ωB97X-D3(BJ) gives the gas-phase reaction Hf(CH3O)(MeCp)2(CH3) + Si(O)(OSiH3)2 → Hf(OSi(OSiH3)2(cyclo[C(CH3)CHCHCHCH]))(CH3O)(MeCp)(CH3) (second reactant: a molecular model of a silanone, which is an Si=O; surface modeled: silica) a Hf–C distance in the product (broken bond) of 3.56 Å, a Mayer bond order (MBO) of the cleaved Hf–C bond in the product of 0.09, a length of the newly formed Hf–O bond in the product of 1.98 Å, a Mayer bond order of the new Hf-O bond in the product of 0.87, a length of the newly formed Si–C bond in the product of 1.89 Å and a Mayer bond order of the new Si-C bond in the product of 0.92.

ωB97X-D3(BJ) predicts that gaseous Hf(vinyl)(NMe2)3⁺ (doublet, cation of: tris(dimethylamido)(vinyl)hafnium) has a r(Hf-C) (center to ligand) of 2.176 Å, a distance from the Hf centre to the nearest ligand N atom of 1.996 Å, a max. central atom-ligand distance d(Hf-N) of 2.239 Å, a minimum C-Hf-N angle of 108 °, a largest carbon–hafnium–nitrogen bond angle of 116 ° and a minimum bond angle θ(N–Hf–N) of 97 °.

ωB97X-D3(BJ) predicts that the transition state of the gas-phase reaction HfCp2Cl2 + SiH(OSiH3)3 → HfHCpCl2 + Si(OSiH3)3(cyclo[CHCHCHCHCH]) (singlet path; second reactant: a molecular model of a hydride; surface modeled: silica) has a length of the breaking Hf–C bond of 2.53 Å, a Hf-C Mayer bond order (breaking bond) of 0.74, a length of the breaking Si–H bond of 1.61 Å, a Si-H Mayer bond order (breaking bond) of 0.45, a distance between the Hf and H atoms of the bond being made of 1.94 Å and a MBO of the forming Hf–H bond of 0.46.